{"compound": "perovskite MgCNi3", "system": "neutral C-site vacancy (VC), 35-atom cell", "method": "PBE", "mean outward NN displacement Δr around the defect [Å]": -0.064, "largest displacement of a host atom [Å]": 0.090}
{"compound": "Ta3NbO10", "space_group": "Amm2", "system": "neutral O vacancy (site 2 of 6), 28-atom cell", "method": "PBEsol", "remark": "doubtful: the cell, or its vacuum, may be too small for this result", "mean outward NN displacement Δr around the defect [Å]": 0.406, "largest displacement of a host atom [Å]": 0.793}
{"compound": "InGaPSb", "space_group": "P3m1", "system": "neutral antisite P on the In sublattice (PIn), under -2.4% of biaxial strain in the (0001) plane (on the ordered crystal's own axes), 36-atom cell", "method": "PBE", "mean outward NN displacement Δr around the defect [Å]": -0.138, "largest displacement of a host atom [Å]": 0.276}
{"compound": "PZT 50/50 (Pb2ZrTiO6)", "space_group": "P4mm", "system": "neutral O-site vacancy (VO) (next to 1 Ti), 30-atom cell", "method": "PBE", "mean outward NN displacement Δr around the defect [Å]": 0.527, "largest displacement of a host atom [Å]": 0.782}
{"compound": "1T-TiSe2", "space_group": "P-3m1", "system": "neutral Ti vacancy, 27-atom cell", "method": "PBE+D3(BJ)", "mean outward NN displacement Δr around the defect [Å]": 0.002, "largest displacement of a host atom [Å]": 0.042}
{"compound": "AgPb", "space_group": "Pm-3m", "system": "neutral Pb-site vacancy (VPb), 32-atom cell", "method": "PBE", "mean outward NN displacement Δr around the defect [Å]": -0.537, "largest displacement of a host atom [Å]": 0.537}
{"compound": "epsilon-Au3In", "system": "neutral Au-site vacancy (VAu) (site 1 of 2), 32-atom cell", "method": "PBEsol", "mean outward NN displacement Δr around the defect [Å]": -0.059, "largest displacement of a host atom [Å]": 0.127}
{"compound": "Ba2YTi3O8", "space_group": "P4/mmm", "system": "neutral Ti vacancy (5-fold site), 28-atom cell", "method": "PBE", "mean outward NN displacement Δr around the defect [Å]": 0.173, "largest displacement of a host atom [Å]": 0.220}